RPBE//rev-vdW-DF2 gives the reaction Si2Cl6* → 2 SiCl3* on Si-terminated TaSi2(10-12) precovered with 2.6 N(CH3)2 per nm² (1.53 nm² cell) (remark: a lower path, on which other bonds change too, may exist; only an estimate, as no saddle converged; the reactant is unbound in this method, so this means little) a reaction barrier measured from the adsorbed reactant of 1.95 eV.